crystal	case	method	(4+/3+) thermodynamic transition level above the valence band edge [eV]	(4+/3+) thermodynamic transition level below the conduction band edge [eV]
hexagonal gallium(III) nitride	tungsten interstitial (Wᵢ), net spin 0 μB at charge +4 and 1 μB at charge +3, in a metastable form at charge +4	DD-r2SCAN	1.04	2.65